DFT results

substitutional H on an O site in amorphous indium zinc oxide (In/Zn = 1/2), q = -1, H–Zn = 1.63 Å, H–In = 1.84 Å, nearest O at 2.54 Å from H; DFT-r2SCAN (remark: a learned potential made the glass; this method's wavenumbers just missed their lab check); highest H vibrational frequency in the harmonic approximation: 1693 1/cm; Bader charge of the hydrogen atom: -0.43 e
H_O (one H on an O site) in amorphous In-Ga-Zn oxide with In:Ga:Zn = 3:1:2, +1 charge state, H–In bond lengths 1.82 Å and 1.94 Å, shortest H···O distance 2.58 Å; DFT-r2SCAN (remark: a learned potential made the glass; this method's wavenumbers just missed their lab check); highest H vibrational frequency in the harmonic approximation: 1503 1/cm; Bader charge of the hydrogen atom: -0.42 e
an O vacancy holding one H in amorphous In-Ga-Zn oxide (In:Ga:Zn = 10:1:1), charge -1, with H bonded to In at 1.78 Å, and 2.63 Å from the nearest O; DFT-r2SCAN (remark: a learned potential made the glass; this method's wavenumbers just missed their lab check); highest H vibrational frequency in the harmonic approximation: 1570 1/cm; Bader charge of the hydrogen atom: -0.43 e
amorphous indium tin zinc oxide (In:Sn:Zn = 3:1:2 in atomic ratio) with interstitial hydrogen, H sitting 1.81 Å from the In it is bonded to, first O neighbour of H at 2.62 Å, defect in the -1 charge state; DFT-r2SCAN (remark: a learned potential made the glass; this method's wavenumbers just missed their lab check); highest H vibrational frequency in the harmonic approximation: 1481 1/cm; Bader charge of the hydrogen atom: -0.44 e
H interstitial in an amorphous Ga-Zn mixed oxide (Ga:Zn = 1:2 by moles of metal), -1 charge state, H–Zn bond lengths 1.58 Å and 1.96 Å, shortest H···O distance 2.61 Å; DFT-r2SCAN (remark: a learned potential made the glass; this method's wavenumbers just missed their lab check); highest H vibrational frequency in the harmonic approximation: 1677 1/cm; Bader charge of the hydrogen atom: -0.39 e
amorphous indium gallium zinc oxide (In:Ga:Zn = 1:2:1 in atomic ratio) with interstitial hydrogen, H sitting 1.60 Å from the Ga it is bonded to, first O neighbour of H at 2.57 Å, defect in the -1 charge state; DFT-r2SCAN (remark: a learned potential made the glass; this method's wavenumbers just missed their lab check); highest H vibrational frequency in the harmonic approximation: 1720 1/cm; Bader charge of the hydrogen atom: -0.46 e
substitutional H on an O site in amorphous indium zinc oxide (In/Zn = 1/1), +1 charge state, H–In bond lengths 1.86 Å and 2.21 Å, shortest H···O distance 2.59 Å; DFT-r2SCAN (remark: a learned potential made the glass; this method's wavenumbers just missed their lab check); highest H vibrational frequency in the harmonic approximation: 1262 1/cm; Bader charge of the hydrogen atom: -0.43 e
H_O (one H on an O site) in amorphous In-Ga-Zn oxide with In:Ga:Zn = 2:3:1, q = -1, H–Ga = 1.61 Å, H–In = 2.14 Å, nearest O at 2.45 Å from H; DFT-r2SCAN (remark: a learned potential made the glass; this method's wavenumbers just missed their lab check); highest H vibrational frequency in the harmonic approximation: 1701 1/cm; Bader charge of the hydrogen atom: -0.45 e
H interstitial in an amorphous Ga-Zn mixed oxide (Ga:Zn = 2:1 by moles of metal), -1 charge state, H–Zn bond lengths 1.65 Å and 1.93 Å, shortest H···O distance 2.60 Å; DFT-r2SCAN (remark: a learned potential made the glass; this method's wavenumbers just missed their lab check); highest H vibrational frequency in the harmonic approximation: 1415 1/cm; Bader charge of the hydrogen atom: -0.44 e
interstitial H in a-InGaZnO4 at a reduced density of 4.75 g/cm³, -1 charge state, H–In bond lengths 1.88 Å and 2.05 Å, shortest H···O distance 2.49 Å; DFT-r2SCAN (remark: a learned potential made the glass; this method's wavenumbers just missed their lab check); highest H vibrational frequency in the harmonic approximation: 1418 1/cm; Bader charge of the hydrogen atom: -0.48 e
interstitial H in amorphous In-Ga-Zn oxide (In:Ga:Zn = 2:1:2), charge -1, with H bonded to Zn at 1.65 Å, Ga at 2.03 Å, Zn at 2.05 Å, and 2.44 Å from the nearest O; DFT-r2SCAN (remark: a learned potential made the glass; this method's wavenumbers just missed their lab check); highest H vibrational frequency in the harmonic approximation: 1432 1/cm; Bader charge of the hydrogen atom: -0.46 e
hydrogen-occupied oxygen vacancy (one H) in amorphous Ga2O3, -1 charge state, H–Ga bond lengths 1.67 Å and 1.89 Å, shortest H···O distance 2.44 Å; DFT-r2SCAN (remark: a learned potential made the glass; this method's wavenumbers just missed their lab check); highest H vibrational frequency in the harmonic approximation: 1513 1/cm; Bader charge of the hydrogen atom: -0.49 e
amorphous indium gallium tin oxide (In:Ga:Sn = 4:1:1 in atomic ratio) with interstitial hydrogen, -1 charge state, H–In bond lengths 1.92 Å and 1.95 Å, shortest H···O distance 2.44 Å; DFT-r2SCAN (remark: a learned potential made the glass; this method's wavenumbers just missed their lab check); highest H vibrational frequency in the harmonic approximation: 1485 1/cm; Bader charge of the hydrogen atom: -0.46 e
an O vacancy holding one H in amorphous Ga-Zn oxide (Ga:Zn = 1:1), charge -1, with H bonded to Ga at 1.65 Å, Zn at 1.73 Å, and 2.62 Å from the nearest O; DFT-r2SCAN (remark: a learned potential made the glass; this method's wavenumbers just missed their lab check); highest H vibrational frequency in the harmonic approximation: 1780 1/cm; Bader charge of the hydrogen atom: -0.48 e
substitutional H on an O site in amorphous gallium zinc oxide (Ga/Zn = 1/5), -1 charge state, H–Zn bond lengths 1.68 Å and 1.74 Å, shortest H···O distance 2.58 Å; DFT-r2SCAN (remark: a learned potential made the glass; this method's wavenumbers just missed their lab check); highest H vibrational frequency in the harmonic approximation: 1449 1/cm; Bader charge of the hydrogen atom: -0.46 e
substitutional H on an O site in amorphous indium zinc oxide (In/Zn = 5/1), in charge state +1, with hydrogen bound to three indium atoms (1.89, 1.98, 2.00 Å) and 2.39 Å from the nearest oxygen; DFT-r2SCAN (remark: a learned potential made the glass; this method's wavenumbers just missed their lab check); highest H vibrational frequency in the harmonic approximation: 1475 1/cm; Bader charge of the hydrogen atom: -0.48 e
amorphous indium gallium zinc oxide (In:Ga:Zn = 3:1:1 in atomic ratio) with interstitial hydrogen, q = -1, H–Zn = 1.67 Å, H–In = 1.94 Å, nearest O at 2.76 Å from H; DFT-r2SCAN (remark: a learned potential made the glass; this method's wavenumbers just missed their lab check); highest H vibrational frequency in the harmonic approximation: 1473 1/cm; Bader charge of the hydrogen atom: -0.44 e
amorphous indium gallium zinc oxide (In:Ga:Zn = 4:2:3 in atomic ratio) with interstitial hydrogen, defect charge -1, H lying 2.67 Å from the closest O and bound to Zn at 1.70 and 1.75 Å and to In at 2.39 Å; DFT-r2SCAN (remark: a learned potential made the glass; this method's wavenumbers just missed their lab check); highest H vibrational frequency in the harmonic approximation: 1402 1/cm; Bader charge of the hydrogen atom: -0.47 e
H_O (one H on an O site) in amorphous In-Ga-Zn oxide with In:Ga:Zn = 1:1:4, -1 charge state, H–Zn bond lengths 1.65 Å and 1.77 Å, shortest H···O distance 2.55 Å; DFT-r2SCAN (remark: a learned potential made the glass; this method's wavenumbers just missed their lab check); highest H vibrational frequency in the harmonic approximation: 1512 1/cm; Bader charge of the hydrogen atom: -0.44 e
interstitial H in amorphous In-Ga oxide (In:Ga = 1:1), charge -1, with H bonded to Ga at 1.54 Å, and 2.45 Å from the nearest O; DFT-r2SCAN (remark: a learned potential made the glass; this method's wavenumbers just missed their lab check); highest H vibrational frequency in the harmonic approximation: 1998 1/cm; Bader charge of the hydrogen atom: -0.39 e
H_O (one H on an O site) in amorphous In-Ga-Zn oxide with In:Ga:Zn = 4:1:1, +1 charge state, H–In bond lengths 1.95 Å and 1.96 Å, shortest H···O distance 2.60 Å; DFT-r2SCAN (remark: a learned potential made the glass; this method's wavenumbers just missed their lab check); highest H vibrational frequency in the harmonic approximation: 1224 1/cm; Bader charge of the hydrogen atom: -0.47 e
amorphous indium gallium zinc oxide (In:Ga:Zn = 1:4:1 in atomic ratio) with interstitial hydrogen, q = -1, H–Ga = 1.80 Å, H–In = 1.92 Å, nearest O at 2.46 Å from H; DFT-r2SCAN (remark: a learned potential made the glass; this method's wavenumbers just missed their lab check); highest H vibrational frequency in the harmonic approximation: 1318 1/cm; Bader charge of the hydrogen atom: -0.46 e
H interstitial in an amorphous In-Zn mixed oxide (In:Zn = 1:3 by moles of metal), H sitting 1.76 Å from the In it is bonded to, first O neighbour of H at 2.56 Å, defect in the -1 charge state; DFT-r2SCAN (remark: a learned potential made the glass; this method's wavenumbers just missed their lab check); highest H vibrational frequency in the harmonic approximation: 1644 1/cm; Bader charge of the hydrogen atom: -0.39 e
H_O (one H on an O site) in amorphous In-Ga-Zn oxide with In:Ga:Zn = 1:1:2, q = -1, H–Zn = 1.58 Å, H–In = 2.14 Å, nearest O at 2.38 Å from H; DFT-r2SCAN (remark: a learned potential made the glass; this method's wavenumbers just missed their lab check); highest H vibrational frequency in the harmonic approximation: 1765 1/cm; Bader charge of the hydrogen atom: -0.45 e